First-principles data

- amorphous InGaZnO4 (cooled at 3 K/ps), O atom (neighbours Zn at 1.99 Å (which has 4 O), In at 2.04 Å (4 O), In at 2.10 Å (5 O); 2.31 Å from the defect) at an O vacancy (charge +2; the missing O was bonded to 2 In, 1 Ga and 1 Zn; nearest metals In at 2.3 Å, Zn at 2.4 Å, In at 2.4 Å, Ga at 2.7 Å and Zn at 3.2 Å): HSE06 on r²SCAN geometries (remark: such values missed their lab check; a learned potential made the glass) C_Q (e²qQ/h) of ¹⁷O 7.18 MHz, EFG tensor asymmetry 0.24